Computed values

Crystal; Space group; System; Functional; Atomic volume [Å3/atom]
BaSrCl₄; P4/mmm; SL with (m, n) = (1, 1); DFT-PBE; 31.3